Computed values

| crystal | case | functional | remark | result |
|---|---|---|---|---|
| *MoI2 → *MoI + *I over Mo(321) | - | harmonic transition-state theory on r2SCAN+rVV10//rev-vdW-DF2 | the same calculation in rev-vdW-DF2 missed its lab check on barriers; DFT didn't follow the whole path | log10 of the forward rate constant in s⁻¹ (200 °C) 9.1; log10 of the forward rate constant in s⁻¹ (300 °C) 9.7; log10 of the forward rate constant in s⁻¹ (400 °C) 10.0; log10 of the backward rate constant in s⁻¹ (300 °C, per site at unit coverages) 10.2 |
| the reaction Ru(C6H6)(chd)* + O* → Ru(C6H6)* + cyclo[CH(O)CH2CH2CHCHCH]* on Ru(0001) precovered with 7.5 O per nm² | 1.59 nm² cell, chd: 1,3-cyclohexadiene | harmonic transition-state theory on r2SCAN+rVV10//rev-vdW-DF2 | the same calculation in rev-vdW-DF2 missed its lab check on clean surfaces' barriers; only an estimate, as no saddle converged; may be too fast, as any rise to the separated fragments isn't counted | log10 of the forward rate constant in s⁻¹ (200 °C, per site at unit coverages) -37.9; log10 of the forward rate constant in s⁻¹ (300 °C, per site at unit coverages) -29.1; log10 of the forward rate constant in s⁻¹ (400 °C, per site at unit coverages) -23.0 |
| detachment of acac from SiH2 in SiH2OC(CH3)(CHC(CH3)(O))* on Ir(211), with both fragments remaining adsorbed | acac: acetylacetonate | harmonic transition-state theory on optB88-vdW//rev-vdW-DF2 | the same calculation in rev-vdW-DF2 missed its lab check on barriers; a pose with a barely broken bond is lower; the saddle has no imaginary mode on a rigid slab; the barrier may be too low, as DFT didn't follow the whole path | log10 of the forward rate constant in s⁻¹ (200 °C) 5.2; log10 of the forward rate constant in s⁻¹ (300 °C) 6.5; log10 of the forward rate constant in s⁻¹ (400 °C) 7.5 |
| reaction of adsorbed Rh(CH2CHCHCH2) with adsorbed O to give adsorbed Rh and adsorbed CH2CHCHCH2O on the (211) surface of rhodium | - | harmonic transition-state theory on optB88-vdW//rev-vdW-DF2 | the same calculation in rev-vdW-DF2 missed its lab check on barriers; the saddle is only one stage's, and another may be higher; DFT didn't follow the whole path | log10 of the forward rate constant in s⁻¹ (200 °C, per site at unit coverages) -7.0; log10 of the forward rate constant in s⁻¹ (300 °C, per site at unit coverages) -3.6; log10 of the forward rate constant in s⁻¹ (400 °C, per site at unit coverages) -1.2; log10 of the backward rate constant in s⁻¹ (300 °C, per site at unit coverages) 3.7 |